DFT results

formula  case  method  remark  reacting H-N distance at the transition state [Å]  reacting Hf-O distance at the transition state [Å]  reacting O-H distance at the transition state [Å]  reacting Hf-N distance at the transition state [Å]
amorphous HfO2 with 6.7 OH per nm²  reaction O-H* + Hf(NMe2)4 → O-Hf(NMe2)3* + HNMe2 (Hf(NMe2)4 = tetrakis(dimethylamido)hafnium) at a full inhibitor layer of 3-hexyne (bound by hexyne + H* → C6H11*; 2.5 per nm²), less one molecule per cell,, 1.19 nm² cell  r2SCAN+rVV10  one patch of a glass that a learned potential made  1.51  2.46  1.09  2.19